Formula  Space group  System  Method  Result  lab value
wurtzite AsIn  -  under biaxial strain of -3% in the (0001) plane  r²SCAN  lattice parameter along the a axis 4.182 Å; length of lattice vector c 7.199 Å; volumetric mass density 5.779 g/cm3; average nearest-neighbour interatomic distance 2.599 Å; shortest In–neighbor distance in the first coordination shell 2.599 Å; d_max from In to its first coordination shell 2.638 Å  unstrained AsIn (F-43m): density = 5.68 g/cm³ (300 K); unstrained AsIn (wurtzite, P63mc): a = 4.274 Å
tetragonal CdTe4Zn3  P-4m2, tetragonal  under biaxial strain of -0.8% in the (001) plane  r²SCAN  lattice parameter along the a axis 4.355 Å; length of lattice vector c 12.63 Å; volumetric mass density 5.679 g/cm3; average nearest-neighbour interatomic distance 2.670 Å; shortest Cd–neighbor distance in the first coordination shell 2.809 Å; d_max from Cd to its first coordination shell 2.809 Å  -
AgBSe2  Cc  at 4 GPa  GGA-PBEsol  lattice parameter along the a axis 4.186 Å; unit-cell parameter b 13.30 Å; length of lattice vector c 5.668 Å; volumetric mass density 6.199 g/cm3; average nearest-neighbour interatomic distance 2.087 Å  -
Sr2ScNbO6  C2/m  -  r²SCAN  lattice parameter along the a axis 9.851 Å; unit-cell parameter b 5.699 Å; length of lattice vector c 5.731 Å; volumetric mass density 5.184 g/cm3; average nearest-neighbour interatomic distance 2.105 Å; β angle of the conventional unit cell 125.5 °  -
orthorhombic AuB2Ti2  Cmmm, orthorhombic  -  r²SCAN  lattice parameter along the a axis 3.049 Å; unit-cell parameter b 11.39 Å; length of lattice vector c 3.384 Å; volumetric mass density 8.882 g/cm3; average nearest-neighbour interatomic distance 2.118 Å  -
3R-MoTe2  -  -  r2SCAN+rVV10  lattice parameter along the a axis 3.551 Å; length of lattice vector c 21.37 Å; volumetric mass density 7.498 g/cm3; average nearest-neighbour interatomic distance 2.724 Å; shortest Te–neighbor distance in the first coordination shell 2.724 Å; d_max from Te to its first coordination shell 2.725 Å  MoTe2 (hexagonal, P63/mmc): density = 7.7 g/cm³ (298 K)
orthorhombic C4Si3Ti  Pmm2, orthorhombic  under biaxial strain of -0.5% in the (001) plane  r²SCAN  lattice parameter along the a axis 3.110 Å; unit-cell parameter b 6.289 Å; length of lattice vector c 4.479 Å; volumetric mass density 3.414 g/cm3; average nearest-neighbour interatomic distance 1.901 Å; shortest Ti–neighbor distance in the first coordination shell 2.004 Å  -
rhombohedral Mg3Se4Zn  R-3m, rhombohedral  -  GGA-PBEsol  lattice parameter along the a axis 3.823 Å; length of lattice vector c 37.45 Å; volumetric mass density 4.772 g/cm3; average nearest-neighbour interatomic distance 2.692 Å  -